DFT results

(010)-oriented YScInN3 surface (space group Imm2, No. 44), thickness t = 4.7 Å by DFT (PBEsol) -> electron affinity 2.31 eV